{"compound": "HfNbGe4", "space_group": "F222", "method": "r2SCAN", "average volume per atom [Å3/atom]": 16.9}
{"compound": "Hf3Al3C5", "space_group": "P6_3/mmc", "system": "at 2 GPa", "method": "PBE", "density of states N(E) averaged over approximately E_F ± 0.4 eV [states/eV per atom]": 0.083}
{"compound": "PdNi7", "space_group": "P2/m", "system": "+3% biaxial strain in the (001) plane", "method": "PBEsol", "average volume per atom [Å3/atom]": 11.4}
{"compound": "V2TaNbO8", "space_group": "C2/m", "method": "PBEsol", "remark": "doubtful: it includes the strain energy of another functional's geometry", "E_form [eV atom⁻¹]": -2.56}